DFT results

formula & space group & case & theory & remark & result \\
\hline
CoGa$_3$ & P4$_2$/mnm & - & DFT (PBEsol) & - & DOS within ~0.4 eV of E$_F$ 0.348 states/eV per atom; G$_{VRH}$ 73.39 GPa; VRH Young's modulus 181.7 GPa; single-crystal elastic constant C11 226.4 GPa; single-crystal elastic constant C12 67.58 GPa; single-crystal elastic constant C13 76.04 GPa \\
beta-W & - & uniaxial [111] strain of -1% & EAM (force field) & - & E$_{strain}$ 1.132 meV/atom; longitudinal stress in uniaxial tension (+) or compression (−) -2.339 GPa \\
KTaO$_3$ & Pnma & at 3 gigapascals & DFT (PBEsol) & - & hole effective mass (harmonic mean over directions) 2.202 m_0 \\
BaNi$_3$ & R-3m & - & MACE-MPA-0 (machine-learned potential) & without LO-TO splitting & highest Γ-point phonon frequency 229 cm^-1 \\